With r²SCAN+rVV10, we obtain for MnSbTe [P2₁/c] a magnetization of 0.59 T and a degree of spin polarisation at the Fermi energy of 71 %.